Simulation summary

PBEsol gives neutral V_N in AlN (48-atom supercell) an average displacement of first-nearest-neighbor atoms away from the defect site of -0.019 Å and a greatest distance moved by any host atom of 0.083 Å.

PBE predicts that a neutral Nb vacancy in Nb in Im-3m (32-atom cell) has an average displacement of first-nearest-neighbor atoms away from the defect site of -0.143 Å and a greatest distance moved by any host atom of 0.143 Å.

r2SCAN predicts that a neutral Hf-on-Zr antisite (site 1 of 3) in HfZr3C3N in R3m (32-atom cell) has an average displacement of first-nearest-neighbor atoms away from the defect site of -0.017 Å and a greatest distance moved by any host atom of 0.018 Å.

PBE predicts that a neutral Si vacancy in Ge3Si in P-4m2 (32-atom cell) has an average displacement of first-nearest-neighbor atoms away from the defect site of -0.206 Å and a greatest distance moved by any host atom of 0.223 Å.